Computed values

The reaction Hf* + 4 F* + 4 Hhfac(g) → Hf vacancy + Hf(hfac)4(g) + 4 HF(g) at a top Hf atom (originally bonded to 6 F) on HfOF2 (amorphous) (in-plane supercell area: 1.39 nm2) was studied in rev-vdW-DF2//r²SCAN+rVV10 (remark: r2SCAN+rVV10 missed its lab check on which materials etch; one site of one small amorphous model), where its total reaction energy per atom removed equals 1.96 eV.

Within r²SCAN+rVV10, the reaction Hf* + 4 F* + 3 Zn(C2H5)2(g) → Hf vacancy + HfF(C2H5)3(g) + 3 ZnF(C2H5)(g) at a top Hf atom (originally bonded to 6 F) on HfF4(100) slab (in-plane supercell area: 1.52 nm2) (remark: this method missed its lab check on which materials etch) is found to have a total reaction energy per atom removed of 7.16 eV.

Within rev-vdW-DF2//r²SCAN+rVV10, the reaction Al* + 3 F* + 3 HCOOH(g) → Al vacancy + Al(HCOO)3(g) + 3 HF(g) at a top Al atom (originally bonded to 3 O and 3 F) on fluorinated α-Al2O3 (0001) surface with an F coverage of 15.3 nm⁻² (in-plane supercell area: 1.37 nm2) (remark: r2SCAN+rVV10 missed its lab check on which materials etch) is found to have a total reaction energy per atom removed of 4.02 eV.

Within rev-vdW-DF2//r²SCAN+rVV10, the reaction Al* + 3 F* + 3 SiCl4(g) → Al vacancy + AlCl3(g) + 3 SiFCl3(g) at a top Al atom (originally bonded to 5 F) on α-AlF3(11-20) surface (in-plane supercell area: 1.39 nm2) (remark: r2SCAN+rVV10 missed its lab check on which materials etch) is found to have a total reaction energy per atom removed of 2.80 eV.